First-principles data

1. La₂CoMnO₆ in C2/m, No. 12: r2SCAN+U density 6.87 g/cm³
2. ScCuGe₂ in Cmcm, No. 63: r²SCAN density 6.20 g/cm³
3. Ba₂(CN₂)F₂ in P-3m1, No. 164: r²SCAN (remark: elastically unstable) density 4.15 g/cm³
4. Cs₃U₂O₆(PO₄) in C2/c, No. 15: r²SCAN density 5.59 g/cm³
5. Ca₂Cu₃O₅ in Immm, No. 71: r²SCAN density 5.20 g/cm³
6. FeGaF5 in Immm: r2SCAN+U density 4.12 g/cm³
7. Sr₂RhSnO₆ in P2₁/c, No. 14: r²SCAN density 6.44 g/cm³
8. CaLa12Ni6 in Im-3: r²SCAN density 6.07 g/cm³